Simulation summary

Compound  System  Method  Result
the second transition state in the aqueous cleavage of the Ge-O bond of GeH3-OH by acid hydrolysis with H3O⁺  3 further explicit waters, etchant at 1 mol/L, associative path; at this point: Ge-O breaks and H transfer  ωB97M-V/SMD//B3LYP-D4  Ge-O Wiberg bond order (bond to the leaving group) 0.16; intrinsic atomic orbital charge on the central Ge 0.80 e; intrinsic atomic orbital charge on the leaving O -0.74 e
second intermediate in the aqueous cleavage of the Ge-O bond of Ge(OH)3-OSiH3 (a cluster model of SiGe's oxide) by water  4 further explicit waters, in pure water, associative path; at this point: adduct  ωB97M-V/SMD//B3LYP-D4  Ge-O Wiberg bond order (bond to the leaving group) 0.54; intrinsic atomic orbital charge on the central Ge 1.71 e; intrinsic atomic orbital charge on the leaving O -0.99 e
Ge(OH)3-OGe(OH)3 cluster model of GeO2 at the first transition state of germanium–oxygen bond scission by OH⁻ in water  2 further explicit waters, etchant at 1 mol/L, associative path; at this point: Ge-O forms and H transfer  ωB97M-V/SMD//B3LYP-D4  Ge-O Wiberg bond order (bond to the leaving group) 0.69; intrinsic atomic orbital charge on the central Ge 1.71 e; intrinsic atomic orbital charge on the leaving O -0.97 e; Ge-O Wiberg bond order (forming bond) 0.37
the third transition state in the aqueous cleavage of the Ge-O bond of Ge(OH)3-OGe(OH)3 (a cluster model of GeO2) by HF  6 further explicit waters, etchant at 1 mol/L, associative path; at this point: Ge-O breaks  ωB97M-V/SMD//B3LYP-D4  Ge-O Wiberg bond order (bond to the leaving group) 0.08; intrinsic atomic orbital charge on the central Ge 1.82 e; intrinsic atomic orbital charge on the leaving O -0.85 e
second transition state in the aqueous cleavage of the Ge-O bond of Ge(OH)3-OSiH3 (a cluster model of SiGe's oxide) by acid hydrolysis with H3O⁺  4 further explicit waters, etchant at 1 mol/L, associative path; at this point: H transfer  ωB97M-V/SMD//B3LYP-D4  Ge-O Wiberg bond order (bond to the leaving group) 0.48; intrinsic atomic orbital charge on the central Ge 1.75 e; intrinsic atomic orbital charge on the leaving O -0.88 e
transition state 2 for aqueous-phase rupture of the Ge–O bond by H₂O in a GeH2(SiH3)-OH cluster representing SiGe  3 further explicit waters, in pure water, associative path; at this point: Ge-O breaks and 2 H transfers  ωB97M-V/SMD//B3LYP-D4  Ge-O Wiberg bond order (bond to the leaving group) 0.28; intrinsic atomic orbital charge on the central Ge 0.61 e; intrinsic atomic orbital charge on the leaving O -0.73 e
first intermediate in the aqueous cleavage of the Ge-O bond of Ge(OH)2F-OSiH3 (a cluster model of SiGe's oxide) by OH⁻  3 further explicit waters, etchant at 1 mol/L, associative path; at this point: adduct  ωB97M-V/SMD//B3LYP-D4  Ge-O Wiberg bond order (bond to the leaving group) 0.67; intrinsic atomic orbital charge on the central Ge 1.71 e; intrinsic atomic orbital charge on the leaving O -0.99 e
first intermediate in the aqueous cleavage of the Ge-O bond of Ge(OH)F2-OSiH3 (a cluster model of SiGe's oxide) by HF with H3O⁺  3 further explicit waters, etchant at 1 mol/L, its parts already together, associative path; at this point: adduct  ωB97M-V/SMD//B3LYP-D4  Ge-O Wiberg bond order (bond to the leaving group) 0.69; intrinsic atomic orbital charge on the central Ge 1.87 e; intrinsic atomic orbital charge on the leaving O -0.96 e
the second transition state in the aqueous cleavage of the Ge-O bond of Ge(OH)3-OGe(OH)3 (a cluster model of GeO2) by HF2⁻  1 further explicit water, etchant at 1 mol/L, associative path; at this point: H transfer  ωB97M-V/SMD//B3LYP-D4  Ge-O Wiberg bond order (bond to the leaving group) 0.43; intrinsic atomic orbital charge on the central Ge 1.77 e; intrinsic atomic orbital charge on the leaving O -0.87 e